[hybrid DFT (HSE06)] BiCoOsO6 (space group P312, trigonal): highest Os on-site moment magnitude within atom-centered spheres = 1.03 Bohr magnetons
[DFT (r2SCAN)] MgInTiS4 (space group Imma, orthorhombic): magnetic moment per atom = 0.00 μB/atom
[r2SCAN+rVV10] AgVP2Se6 (space group P1, triclinic): Ag-site Vzz = -2.49 ×10²¹ V/m², EFG asymmetry parameter η at the Ag site = 0.49, V-site Vzz = -7.23 ×10²¹ V/m², EFG asymmetry parameter η at the V site = 0.64, absolute value of the nuclear quadrupole coupling constant of vanadium = 9.09 MHz, maximum vanadium nuclear quadrupole resonance (NQR) frequency = 1.86 MHz
[DFT (r2SCAN)] Mg3Pd4Sn (space group I4/mmm), 119Sn Mössbauer spectrum: δIS (Sn, rel. to CaSnO3 or SnO2) = 1.41 mm/s, Sn quadrupole splitting = -0.06 mm/s
[r2SCAN+rVV10] Ca2PuI6 (space group C2/m): calculated Eg = 0.00 eV
[DFT (r2SCAN)] Hf3Cu4Ga4 (space group Immm, orthorhombic): mean atomic volume = 15.4 Å³ per atom
[DFT (r2SCAN)] RhAl4 (space group C2/c): ρ × λ (worst axis) = 35.9 ×10⁻¹⁶ Ω m²
[r2SCAN+U] Mn3O(PO4)3 (space group P21/m): logarithmic volume derivative of the magnetic moment = 0.35, bulk modulus −V(∂P/∂V) = 90.6 GPa
[r2SCAN shifted to the HSE06 gap] YGeSbO5 (space group Pbca, orthorhombic): photon energy at which the direct absorption coefficient reaches 1 μm⁻¹ = 4.79 eV, calculated absorption onset relative to the band gap = 0.31 eV, photon energy at which the direct absorption coefficient reaches 10 μm⁻¹ = 4.88 eV, linear absorption coefficient (direct transitions, 589 nm) = 0.00 per μm, ideal solar cell efficiency η (thickness L = 0.5 μm, direct absorption) = 0.0 %
[DFT (r2SCAN)] KAsClF3 (space group P-1, triclinic): modulus of rigidity (G) = 8.6 GPa, Young modulus = 22.2 GPa, Poisson's ratio ν = 0.30, density ρ = 3.00 g/cm3, bulk modulus −V(∂P/∂V) = 17.2 GPa, universal anisotropy = 0.76
[DFT (r2SCAN)] Ca4Pd2Al3 (space group C2/m): modulus of rigidity (G) = 18.9 GPa, Young modulus = 49.0 GPa, Poisson's ratio ν = 0.30, density ρ = 3.42 g/cm3, bulk modulus −V(∂P/∂V) = 36.8 GPa, universal anisotropy = 2.6
[DFT (r2SCAN)] La5InAl5 (space group P-6m2, hexagonal): reflectance at 450 nm = 58 %, reflectance at 550 nm = 58 %, reflectance at 633 nm = 59 %, reflectance at 650 nm = 59 %
[DFT (r2SCAN)] Sr2IrIn6 (space group P-3m1, trigonal), 193Ir Mössbauer spectroscopy: iridium isomer shift referenced to metallic iridium = -0.55 mm/s
[DFT (r2SCAN)] Zr8C3O2 (space group C2/m, monoclinic) (remark: metallic, and in good metals electrons carry most of the heat): electronic thermal conductivity from the Wiedemann–Franz law at 300 K = 8.1 W m⁻¹ K⁻¹, Pugh's ratio B/G = 1.80, longitudinal speed of sound = 6.69 km/s, transverse speed of sound = 3.78 km/s, mean acoustic wave velocity = 4.20 km/s, Debye characteristic temperature = 503 K, κL,min = 1.3 W m⁻¹ K⁻¹
[DFT (r2SCAN)] Li8NbO6 (space group P-1, triclinic): Nb-site Vzz = 5.23 ×10²¹ V/m², EFG asymmetry parameter η at the Nb site = 0.82, absolute value of the nuclear quadrupole coupling constant of niobium = 40.5 MHz, maximum niobium nuclear quadrupole resonance (NQR) frequency = 6.36 MHz
[DFT (r2SCAN)] Na2LiCeF8 (space group P2/m, monoclinic): heat of formation = -3.17 eV atom⁻¹
[hybrid DFT (HSE06)] Li3Ce2NpSe6 (space group C2/m, monoclinic): calculated Eg = 2.04 eV
[DFT (r2SCAN)] Ti4W2C3As3 (space group C2/c, monoclinic): As 4s orbital occupancy per atom = 1.6, mean energy of the filled arsenic 4s states measured from the Fermi level = -11.79 eV, As 4p orbital occupancy per atom = 3.7, mean energy of the filled arsenic 4p states measured from the Fermi level = -3.90 eV
[r2SCAN+rVV10] Ba2Hf3Se8 (space group C2/m, monoclinic): mean atoms-in-molecules (AIM) charge on Ba = 1.48 e, mean atoms-in-molecules (AIM) charge on Hf = 2.13 e, mean atoms-in-molecules (AIM) charge on Se = -1.17 e
[DFT (r2SCAN)] α′-Ag3In (space group Pm-3m, cubic): stiffness matrix element C11 = 98.6 GPa, stiffness matrix element C12 = 88.2 GPa, stiffness matrix element C44 = 40.8 GPa
[DFT (r2SCAN)] K2RhO3 (space group P63/mcm, hexagonal): c-axis hole effective mass = 2.6 m0
[DFT (r2SCAN)] Sc6AuC4 (space group Cmcm, orthorhombic): Sc 3d orbital occupancy per atom = 1.7, Au 5d orbital occupancy per atom = 9.6, mean energy of the filled gold 5d states measured from the Fermi level = -5.50 eV, C 2p orbital occupancy per atom = 3.5, mean energy of the filled carbon 2p states measured from the Fermi level = -1.74 eV
[r2SCAN+rVV10] VMo2Se2S4 (space group P3m1): distance to the convex hull = 29 meV per atom, cohesive energy = 4.77 eV atom⁻¹, density ρ = 5.05 g/cm3
[DFT (r2SCAN)] HfCu4Zn5 (space group P4/mmm, tetragonal): Hf 5d orbital occupancy per atom = 3.6, mean energy of the filled hafnium 5d states measured from the Fermi level = -1.87 eV, Cu 3d orbital occupancy per atom = 9.8, mean energy of the filled copper 3d states measured from the Fermi level = -3.37 eV, Zn 3d orbital occupancy per atom = 10, mean energy of the filled zinc 3d states measured from the Fermi level = -7.61 eV
[r2SCAN+rVV10] Li2USn3Se6 (space group C2/m, monoclinic): VB1–VB2 splitting in the spin channel of the VBM = 0.44 eV
[hybrid DFT (HSE06)] C14H13CuN3OS (space group P-1, triclinic): highest Cu on-site moment magnitude within atom-centered spheres = 0.70 Bohr magnetons
[DFT (r2SCAN)] Cu6WSiS8 (space group P63mc, hexagonal): VB1–VB2 splitting = 0.00 eV
[DFT (r2SCAN)] PuMo2Si2C (space group P4/mmm, tetragonal): mean atomic volume = 15.6 Å³ per atom
[r2SCAN shifted to the HSE06 gap] CsRb2KSb2O5 (space group Cm, monoclinic): n (λ = 589 nm, E at 19° to a) = 1.77, refractive index at 589 nm for light polarized along b = 1.85, refractive index n for 589 nm light polarised at 27° to the c axis = 1.86
[DFT (r2SCAN)] Cu2Cr3AsS8 (space group R-3m, rhombohedral): m(Cu) = -0.12 Bohr magnetons, m(Cr) = 2.66 Bohr magnetons
[r2SCAN+rVV10] Sr3Ag6Sb5 (space group Pmmn, orthorhombic): average Bader volume of Sr = 19.9 Å3, average Bader volume of Ag = 22.3 Å3, average Bader volume of Sb = 31.7 Å3
[DFT (r2SCAN)] Eu2ClF3 (space group P-4m2, tetragonal): distance to the convex hull = 175 meV per atom, cohesive energy = 5.01 eV atom⁻¹, density ρ = 5.71 g/cm3